First-principles data

adsorbed Co atom (Co_ad) on free-standing monolayer 1T-HfS2 by dielectric-dependent range-separated hybrid r²SCAN (remark: depends on the cell's size; such values missed their lab check) → (0/1−) CTL above the VBM 2.64 eV, (0/1−) CTL below the CBM 0.42 eV, ε(0/-1) vs. vacuum -4.86 eV
C2H5 on CO/Ir(111) at a precoverage of 7.8 CO/nm², 1.03 nm² of surface per periodic cell by optB88-vdW//rev-vdW-DF2 (remark: the same calculation in rev-vdW-DF2 missed its lab check on clean surfaces; the layer rearranges into a higher form than its reference, and a lower one may exist) → E_f (vs. CH4(g), H2(g)) 1.28 eV, weakening of adsorption relative to the clean surface (positive if weaker) 0.53 eV
YAG (Y3Al5O12) (Ia-3d), Co on Y's site by HSE06 (remark: this method missed its lab check) → lowest charge state that is stable -2 e
H interstitial near the o-Hf0.5Zr0.5O2(100)/a-SiO2 interface, host a-SiO2, depth from interface 1: 1.8 Å, bonded neighbors: 1 O at q = +1, 1 Si at q = -1 by HSE06 (remark: one site in one model; the H stays a proton, with its electrons on the stack's own atoms; its depth differs with its charge; this method missed its lab check) → effective correlation energy U (negative for negative-U behavior), charge state 0 -2.84 eV
initially clean buckled-dimer Si(100)-p(2×2) with 10.2 Cl atoms added per nm², one impact of a neutral 35 eV Ar atom, normal incidence, aimed 0.1 Å from the highest Si atom, on a line passing 1.85 Å from an Cl 1.0 Å above the top and 0.10 Å from an Si at the top, slab at 0 K, at the moment of greatest force on the projectile by RPBE on r²SCAN geometries (remark: not checked against measurements; one trajectory, not a mean) → E_pot − E_pot(slab at rest, projectile at ∞) 21.05 eV
aqueous acid attack by H3O⁺ on cluster-modeled GeO2 (Ge(OH)3-OGe(OH)3) with hydrolytic Ge-O bond rupture, associative attack at 1 molar etchant, with 2 more water molecules included explicitly by ωB97M-V/SMD//B3LYP-D4 (remark: this method missed its lab check; probably too high, as the hydronium must stay beside the bond) → ΔG‡ at 25 °C (maximum rise in G from the reactants or any prior minimum) 40.4 kJ/mol, log10(k_Eyring/s⁻¹) per bond at 25 °C with 1 mol/L etchant 5.7, log10 k_Eyring (second order, per bond, k in L mol⁻¹ s⁻¹, dilute limit, 25 °C) 5.7
the reaction (CH3)3CNH2* → CH3C(CH2)(CH3)NH2* + H* on Ru(0001) precovered with 9.8 O per nm², 1.02 nm² cell by harmonic transition-state theory on rev-vdW-DF2 (remark: this method missed its lab check on clean surfaces' barriers; may be too fast, as any rise to the separated fragments isn't counted) → log10 of the rate constant of the forward reaction in s⁻¹ at 200 °C 5.3, log10 of the rate constant of the forward reaction in s⁻¹ at 300 °C 6.5, log10 of the rate constant of the forward reaction in s⁻¹ at 400 °C 7.4
the reaction Mo(PhEt)2* → Mo(PhEt)* + PhEt* on Mo(321) precovered with 5.4 CO per nm², 1.67 nm² cell, PhEt: ethylbenzene by RPBE//rev-vdW-DF2 (remark: an adsorbate's ring lies on the surface, and has nearly left its metal) → activation barrier relative to the adsorbed reactant 0.49 eV
(0001) face of beta-Si3N4 carrying 6.0 NH2 sites and 6.0 NH sites per nm², gain peak (mostly the umbrella of CH3 bonded to C) in the infrared difference spectrum (after less before, reacting groups only, field normal to the surface, 20 cm-1 line width) of the step N-H* + Si(nPr)(OMe)3 → N-Si(nPr)(OMe)2* + MeOH, cell covering 1.5 square nanometres by r²SCAN+rVV10 (remark: such values missed their lab check in r2SCAN+rVV10; the product may have lower forms) → ω_harm 1387 1/cm
4H-SiC (P63mc), Mg on Si's site next to a vacancy of C, 4H polytype, charge 0, Cs symmetry, atom: the defect's Mg, with 3 C as neighbours by r2SCAN → Einstein frequency along the stiffest axis (all other atoms fixed) 401 1/cm, middle principal Einstein frequency of the atom with the rest of the lattice held fixed 377 1/cm, lowest principal Einstein frequency of the atom with the rest of the lattice held fixed 267 1/cm
lone Ta adatom at a square-microfaceted A step on Zr(0001) by PBEsol (remark: the same calculation in r2SCAN+rVV10 missed its lab check on metal adatoms; the adatom is metastable, as it's lower once it enters or rearranges the surface) → step-foot adsorption energy, E_ads = E(slab+atom) − E(slab) − E(atom) -7.605 eV
Ga3AlP4 (P-43m), Fe_{Ga}, atomically ordered alloy by DD-RSH-CAM (remark: this method missed its lab check on levels) → emission linewidth at 300 K for electron capture by the 0 charge state 0.21 eV
amorphous indium-zinc oxide (1:3 In:Zn), In atom (with a share of the trapped electrons; neighbours O at 2.20, 2.28, 2.29 and 2.31 Å; nearest metal Zn at 2.73 Å; 1.7 Å from the defect) at an O vacancy with one H 3.4 Å away (charge -1; as H on metal; the missing O was bonded to 3 In and 1 Zn; the metals nearest to the vacant site are In at 1.7 Å, Zn at 2.0 Å, Zn at 2.2 Å, Zn at 2.7 Å and Zn at 3.0 Å) by r2SCAN (remark: not checked against measurements; a learned potential made the glass; it may ionize in a larger cell; metals trap two of the electrons, and in HSE06 such forms are almost never as stable as charge +1; without the cell's charged background, about 0.2 eV higher per unit of positive charge; with the core hole its sign may differ) → initial-state In 1s core-level binding energy shift relative to the In average in the defect-free film 0.25 eV, initial-state In 1s core-level binding energy shift relative to the same atom in the defect-free structure -0.03 eV
near-surface outward diffusion of atomic O in the Al-terminated NiAl(100) slab, 1.5 O nm⁻², initial state: lowest-energy site 2.15–4.3 Å deep, final state: lowest-energy site ≤ 2.15 Å deep by BEEF-vdW on rescaled rev-vdW-DF2 geometries (remark: not checked against measurements) → overall barrier height excluding zero-point energy 0.05 eV
substitutional Ti on the Si site at the Si-terminated CoSi2(111)/N-terminated WC-type TaN(0001) coincidence interface, one impurity atom per 0.86 nm², near-coincidence match of 7:12 surface cells, in-plane rotation 10.9°, misfit accommodated by straining TaN -2.2% and -2.2% by RPBE (remark: the same calculation in r2SCAN missed its lab check; an idealized interface, with no sites tried inside the TaN; a lower structure may exist; the clean interface may be only metastable; the conductor would break within itself first; the fracture surfaces are metastable) → solute-induced change in the work of separation per solute atom in the Rice-Wang model, solute on the TaN side after fracture (negative = embrittling) -0.37 eV
m-zirconia, Os_{Zr}, charge 0, spin 1, about C1 symmetry, nucleus: O with 1 Os at 1.92 Å and 2 Zr at 2.08 to 2.22 Å, 1.92 Å from the atom with the most spin by PBEsol on HSE06 geometries → ¹⁷O Fermi contact term -2.82 MHz, ¹⁷O anisotropic HFCC A_aniso (A∥ = A_iso + 2A_aniso) 6.39 MHz, nuclear quadrupole coupling constant of ¹⁷O -3.13 MHz, spin density integrated over the atom's Voronoi cell 0.174 electrons
reaction NH3* + O* → NH2* + OH* on Si-terminated Mo5Si3(110) by RPBE//rev-vdW-DF2 (remark: not checked against measurements) → ΔE of reaction with adsorbates at infinite separation -0.16 eV
Si-Si bond-cleavage reaction of Si(OH)3-SiH2BH3⁻ with OH⁻ in aqueous medium (B-doped Si cluster model), associative attack at 1 molar etchant, with 3 more water molecules included explicitly by r²SCAN-D4/SMD//B3LYP-D4 (remark: this method missed its lab check; continuum solvation is poor at so high a charge) → ΔG_RC relative to isolated reactants (T = 25 °C) -8.3 kJ/mol, ΔG‡(TS1) vs. separated reactants (Si–O formation, 25 °C) 45.9 kJ/mol, Gibbs free energy change for forming the intermediate adduct from the separated reactants at 25 °C 39.6 kJ/mol, G_rel(TS2) for Si-Si scission and H transfer (T = 25 °C, isolated reactants = 0) 77.9 kJ/mol, relative free energy of the product complex (PC) at 25 °C, with the sum of the isolated reactants set to zero -117.9 kJ/mol
amorphous In-Ga-Zn oxide (In:Ga:Zn = 1:3:6), Ga atom (bonded to 4 O at 1.82 to 1.90 Å), defect-free, quenched sample 8 by r2SCAN (remark: such values missed their lab check; a learned potential made the glass) → gallium-71 quadrupolar coupling C_Q 10.6 MHz, η_Q 0.58
H3PO4 attack on a Cd(OH)(H2O)2-SeH cluster representing CdSe with Cd–Se bond rupture in aqueous medium, 3 extra explicit H2O, [etchant] = 1 M, direct route, no adduct by PBE0-D3(BJ)/SMD//B3LYP-D4 (remark: this method missed its lab check; the metal has fewer neighbors than in many solids, so may react far more easily than its film; the metal may hold too few waters; ωB97M-V's barriers on metals are below measured ones) → Gibbs free energy of activation ΔG‡ at 25 °C for the greatest climb from the reactants or any previously reached minimum (whether or not on the path) 57.4 kJ/mol, log10(k_Eyring/s⁻¹) per bond at 25 °C with 1 mol/L etchant 2.7
gaseous YH(OiPr)2⁺, doublet, rearranged, cation of: hydridodiisopropoxoyttrium by ωB97X-D3(BJ) → ZPVE 5.679 eV
H-decorated V_O near the interface between amorphous Al2O3 and monolayer MoS2, depth in a-Al2O3 = 1.5 Å, relative to interface 1 by r²SCAN+rVV10 (remark: one site in one model; includes a wider rearrangement of the stack; a lower structure may be missing; the passivant doesn't stay bonded at the defect; an unsure charge correction; its depth differs with its charge; not checked against measurements) → binding energy (positive if bound) relative to interstitial H 6.5 Å into the amorphous Al2O3 (Fermi level at the VBM of monolayer MoS2) 0.07 eV, binding energy (positive if bound) relative to interstitial H 6.5 Å into the amorphous Al2O3 (Fermi level at mid-gap of monolayer MoS2) 0.07 eV
amorphous indium-zinc oxide (1:5 In:Zn), O atom (bonded to 2 In and 2 Zn; 3.99 Å from the defect) at interstitial H (charge -1; as H on metal; nearest metals In at 1.8 Å, Zn at 1.8 Å, Zn at 2.8 Å, Zn at 2.9 Å and Zn at 3.0 Å) by r2SCAN (remark: not checked against measurements; a learned potential made the glass; usually not the lowest form at this charge; without the cell's charged background, about 0.2 eV higher per unit of positive charge; with the core hole its sign may differ) → initial-state O 1s core-level binding energy shift relative to the O average in the defect-free film -0.15 eV, initial-state O 1s core-level binding energy shift relative to the same atom in the defect-free structure -0.11 eV
bare, unpassivated (111) Cu2O, surface Cu atom (bonded to H and O; 0.9 Å below the adsorbate-free surface's top heavy atom) beside reacted SiH2(NEt2)2 (split into C8H21N2Si (on Cu and O) and H (on Cu)), at a coverage of 0.81/nm² by HSE06 ΔSCF on r²SCAN+rVV10 geometries (remark: its lab check passed, but had no case like this; another termination may be more stable; the surface is metastable, as it has a lower form; includes a rearrangement of the slab; other products may be lower; less sure for a transition metal in a compound) → Cu 2p3/2 core-level shift with respect to the substrate line 0.55 eV
A-lanthanum oxide, Y_{La}-Zr_{La}, charge +1, on the O site with 4 La at 2.37 to 2.45 Å, atom: O with 1 Zr at 2.18 Å, 1 Y at 2.52 Å and 4 La at 2.67 to 3.23 Å, 2.2 Å from the defect by PBEsol ΔSCF on r²SCAN geometries (remark: such values missed their lab check) → O 1s binding energy shift with respect to the corresponding site in the pristine bulk 0.47 eV, O 1s XPS chemical shift vs. the mean of all oxygen sites in the defect-free crystal 0.21 eV
non-crystalline In–Ga–Zn oxide with [In]:[Ga]:[Zn] = 10:1:1, O atom (bonded to 3 In and 1 Zn; 3.42 Å from the defect) at an O vacancy holding one H (charge -1; as H on metal; the missing O was bonded to 4 In; nearest metals In at 1.7 Å, In at 1.9 Å, In at 2.6 Å, In at 2.6 Å and In at 4.0 Å) by r2SCAN (remark: not checked against measurements; a learned potential made the glass; it may ionize in a larger cell; metals trap two of the electrons, and in HSE06 such forms are almost never as stable as charge +1; without the cell's charged background, about 0.2 eV higher per unit of positive charge; with the core hole its sign may differ) → initial-state O 1s core-level binding energy shift relative to the O average in the defect-free film -0.09 eV, initial-state O 1s core-level binding energy shift relative to the same atom in the defect-free structure -0.06 eV
cubic boron nitride, Ag_{i}, in the lowest-lying minimum on its diffusion path by PBEsol (remark: not checked against measurements) → lowest diagonal component of the elastic dipole tensor in its principal axes, for charge state +1 and a Fermi level at the valence band edge (positive if it swells the crystal) 43.7 eV, intermediate principal value of the force dipole tensor (elastic dipole, positive for dilation of the crystal) in the +1 charge state, E_F at the valence band top 54.8 eV, largest elastic dipole eigenvalue at charge +1, Fermi energy at the valence-band maximum (positive if the lattice expands) 54.8 eV
shorted metal-ferroelectric-metal structure of Pca2_1 Hf0.5Zr0.5O2(001) with W(110) as top and bottom electrodes, 8 cation planes thick, ordered alloy, bcc W strained to fit the film, abrupt single-domain model, polarization counted from cubic fluorite, with Nb in place of the metal of the electrode's first plane at its top interface, polarized toward the top interface, planes counted from the interface that the polarization points away from by r²SCAN+rVV10 (remark: not checked against measurements) → mean net Bader charge on the cations of cation layer 1 2.43 e, mean net Bader charge on the cations of cation layer 2 2.67 e, mean net Bader charge on the cations of cation layer 3 2.67 e, mean net Bader charge on the cations of cation layer 4 2.67 e, mean net Bader charge on the cations of cation layer 5 2.67 e, mean net Bader charge on the cations of cation layer 6 2.67 e
Si2N2O, recoiling N atom, sinoite structure, axes c < b < a, bonded to 3 Si, 200-atom cell at 0 K, kicked about 3° off [001], 63° from pointing at a bonded neighbour, on a line that passes 0.2 Å from the N atom 4.8 Å ahead by r²SCAN molecular dynamics → highest kinetic energy reached by any atom except the primary knock-on atom after a recoil of 11.9 eV 0.7 eV, highest kinetic energy reached by any atom except the primary knock-on atom after a recoil of 14.3 eV 1.1 eV, highest kinetic energy reached by any atom except the primary knock-on atom after a recoil of 17.2 eV 1.4 eV, highest kinetic energy reached by any atom except the primary knock-on atom after a recoil of 20.6 eV 2.7 eV, highest kinetic energy reached by any atom except the primary knock-on atom after a recoil of 24.8 eV 4.9 eV, highest kinetic energy reached by any atom except the primary knock-on atom after a recoil of 29.7 eV 7.9 eV
the reaction SiHCl3* → SiCl3* + H* on Si-terminated C54-TiSi2(111) precovered with 13.2 F per nm², 1.36 nm² cell by RPBE//rev-vdW-DF2 (remark: the surface itself rearranges; the layer rearranges into a lower form than its reference; the barrier may be too high, as the path starts above the reactants' lowest state; counts from the reactant's rearranged layer; the top may be too high, as its layer is in a higher form than the reactant's; the search may have missed a lower arrangement of the layer; may include a further rebuilding of the surface; the layer is metastable; the reactant is unbound in this method, so this means little) → activation barrier relative to the adsorbed reactant 2.78 eV
carbon (Fd-3m), Be_{C}-Be_{C}, energetically preferred configuration in each charge state by DD-r²SCAN → lowest diagonal component of the elastic dipole tensor in its principal axes, for charge state -2 and a Fermi level at the valence band edge (positive if it swells the crystal) 5.4 eV, intermediate principal value of the force dipole tensor (elastic dipole, positive for dilation of the crystal) in the -2 charge state, E_F at the valence band top 30.9 eV, largest elastic dipole eigenvalue at charge -2, Fermi energy at the valence-band maximum (positive if the lattice expands) 30.9 eV
sodium in place of an ruthenium atom in amorphous Ru80P20, sample mean, one value per site by r2SCAN (remark: not checked against measurements; a learned potential made the glass) → E_f of the substitutional defect relative to bulk Na and bulk Ru 1.50 eV